Simulation summary

2H-tungsten disulphide, C_S-O_S pair by HSE06 (remark: C_S–O_S(0) has its parts in two layers) → spin magnetic moment in the 0 charge state 0 μ_B
diamond cubic silicon [Fd-3m], Ag_Si-H_i pair by HSE06 (remark: another spin is within 0.1 eV) → spin magnetic moment in the 0 charge state 2 μ_B
monoclinic hafnium dioxide, Zr_Hf-F_i pair by HSE06 (remark: Zr_Hf–F_i can rearrange into a lower defect) → spin magnetic moment in the -1 charge state 0 μ_B
monoclinic ZrO2 [P21/c], Nb on Zr's site next to interstitial F by HSE06 (remark: Nb_Zr–F_i can rearrange into a lower defect) → spin magnetic moment in the +1 charge state 1 μ_B, spin magnetic moment in the 0 charge state 0 μ_B, spin magnetic moment in the -1 charge state 1 μ_B, spin magnetic moment in the -2 charge state 2 μ_B
ordered Hf0.5Zr0.5O2 [Pc], Al_Hf-Y_Hf pair, ordered mixed crystal by HSE06 → spin magnetic moment in the -2 charge state 0 μ_B
HfSiO4 [I41/amd], Al on Si's site next to F on O's site by HSE06 → spin magnetic moment in the +1 charge state 1 μ_B, spin magnetic moment in the 0 charge state 0 μ_B
cubic BAs [F-43m], Si on B's site next to Si on B's site by HSE06 → spin magnetic moment in the +2 charge state 0 μ_B, spin magnetic moment in the +1 charge state 1 μ_B, spin magnetic moment in the 0 charge state 0 μ_B
zinc-blende gallium(III) arsenide, Si_As-v_As pair by HSE06 → spin magnetic moment in the +2 charge state 0 μ_B, spin magnetic moment in the 0 charge state 0 μ_B, spin magnetic moment in the -2 charge state 0 μ_B
wurtzite zinc(II) oxide [P6_3mc], Ag_Zn-v_Zn pair by HSE06 → spin magnetic moment in the 0 charge state 1 μ_B, spin magnetic moment in the -1 charge state 0 μ_B, spin magnetic moment in the -2 charge state 1 μ_B, spin magnetic moment in the -3 charge state 0 μ_B
diamond-cubic germanium [Fd-3m], Bi_Ge-N_Ge pair by HSE06 → spin magnetic moment in the 0 charge state 0 μ_B
cubic diamond (carbon), Mg_C center by HSE06 → spin magnetic moment in the +1 charge state 3 μ_B, spin magnetic moment in the 0 charge state 2 μ_B, spin magnetic moment in the -1 charge state 1 μ_B, spin magnetic moment in the -2 charge state 0 μ_B
cubic Y2O3 [Ia-3], F on O's site next to F on O's site by HSE06 → spin magnetic moment in the +2 charge state 0 μ_B, spin magnetic moment in the 0 charge state 0 μ_B, spin magnetic moment in the -1 charge state 1 μ_B, spin magnetic moment in the -2 charge state 2 μ_B
hexagonal lanthanum(III) oxide, C_O center by HSE06 (remark: the host may rearrange around C_O(+2)) → spin magnetic moment in the +2 charge state 2 μ_B
alpha-quartz silicon dioxide, B_Si-H_i pair by HSE06 (remark: B_Si–H_i(-2) is lower with its parts further apart; the host may rearrange around B_Si–H_i(-2)) → spin magnetic moment in the -2 charge state 0 μ_B
IGZO (InGaZnO4) [P2/m], Zn_Ga-v_Ga pair, ordered mixed crystal by HSE06 → spin magnetic moment in the -3 charge state 1 μ_B
wurtzite gallium(III) nitride, Zn_Ga-v_N pair by HSE06 → spin magnetic moment in the +2 charge state 0 μ_B, spin magnetic moment in the 0 charge state 0 μ_B
β-Ga2O3 [C2/m], Ca on Ga's site next to F on O's site by HSE06 → spin magnetic moment in the +1 charge state 1 μ_B, spin magnetic moment in the 0 charge state 0 μ_B
4H-SiC [P63mc], P on Si's site next to interstitial H by HSE06 → spin magnetic moment in the +2 charge state 0 μ_B, spin magnetic moment in the 0 charge state 0 μ_B
zinc-blende CdTe [F-43m], As on Te's site next to As on Te's site by HSE06 → spin magnetic moment in the +2 charge state 0 μ_B, spin magnetic moment in the -2 charge state 0 μ_B
alpha-aluminium oxide [R-3c], La_Al-Zr_Al pair by HSE06 (remark: some electrons of La_Al–Zr_Al(-2) may be the host's own) → spin magnetic moment in the -2 charge state 1 μ_B
zinc-blende Si0.5Ge0.5, Sb_Si-O_i pair, ordered mixed crystal by HSE06 → spin magnetic moment in the +1 charge state 0 μ_B, spin magnetic moment in the -1 charge state 0 μ_B